Simulation summary

PBEsol gives a neutral Ir-on-Mn antisite in tetragonal TaMnIrRh in I-4m2 (32-atom host supercell) an average outward breathing displacement of the defect's nearest neighbours of -0.002 angstrom and a largest atomic shift in the host crystal of 0.054 angstrom.
EAM (force field) predicts that a (001)-oriented monoclinic PdAuCu3 surface in C2/c (slab thickness = 6.5 Å) has a surface energy γ of 1.40 J/m2.
SevenNet-l3i5 (machine-learned potential) gives a neutral O vacancy (site 3 of 4) in monazite-type CaSO4 (24 atoms per supercell, pure elements as reference) an energy of formation of 2.63 eV.
r2SCAN gives a neutral Mg vacancy (10-fold site) in hexagonal Mg6AuBi2 in P-62m (27-atom host supercell) a DOS near EF (about ±0.4 eV) of 0.337 states/eV per atom.
r2SCAN+SOC gives a substitutional Pb impurity at the Hf site in cubic Hf3Zn3N in Fd-3m (sublattice concentration 1/12) (remark: doubtful: it includes the strain energy of another functional's geometry) an energy of substitution of 3.46 eV.
TM predicts that orthorhombic Nb5Si3 in Fmmm has a DOS near EF (about ±0.4 eV) of 0.416 states/eV per atom.
r2SCAN+SOC predicts that a neutral Cu vacancy (site 3 of 3) in tetragonal Ca2Cu4GaSi3 in P-4m2 (30 atoms per supercell, pure elements as reference) (remark: doubtful: it includes the strain energy of another functional's geometry) has an energy of formation of 0.94 eV.
PET-MAD-S 1.6 (machine-learned potential) gives a (001)-oriented triclinic Ag4Al5 surface in P-1 (slab thickness = 13.5 Å) a surface energy γ of 0.74 J/m2.